Computed values

HSE06 run on AlPOS3 (P1) finished: V/N = 21.3 Å3/atom
PBEsol run on rock-salt indium monoselenide (Fm-3m), biaxially strained by +2.25% in the (001) plane (remark: doubtful: the k-mesh, or the interpolation on it, may be too coarse) finished: V/N = 25.1 Å3/atom
MACE-MPA-0 (machine-learned potential) run on KNaTa2O6 (Fm-3m), -3% biaxial strain in the (001) plane finished: V/N = 12.3 Å3/atom
BLYP run on trigonal Ti3TaGa2C2 (P3m1) finished: V/N = 14.5 Å3/atom
SCAN run on RbBeSb (P-6m2) finished: V/N = 29.5 Å3/atom
r2SCAN run on tetragonal Sn4S5 (I4/m) finished: V/N = 24.5 Å3/atom
MACE-MPA-0 (machine-learned potential) run on monoclinic ordered Ga0.25Al0.75As0.5P0.25Sb0.25 (Pm) finished: V/N = 24.2 Å3/atom
r2SCAN run on monoclinic La2ScIn3Te6 (Cm) finished: V/N = 36.0 Å3/atom